{"formula": "free-standing (110)-cut membrane of rutile-structured TiO₂ (P42/mnm) comprising 4 cationic layers", "case": "2×1 cell, 1 × (O → 2 Cl) on each face, 38 Å² cell", "xc": "r2SCAN+rVV10", "remark": "not checked against measurements", "surface stress along the cell's 5.90 Å edge (positive if tensile) [N/m]": -0.25, "surface stress perpendicular to the cell's 5.90 Å edge (positive if tensile) [N/m]": 1.35, "magnitude of the shear surface stress along the cell's 5.90 Å edge [N/m]": 0.00}